{"compound": "Au3Cu intermetallic", "space_group": "Pmmn, No. 59", "method": "LDA", "density of states N(E) averaged over approximately EF ± 0.2 eV [states/eV per atom]": 0.308}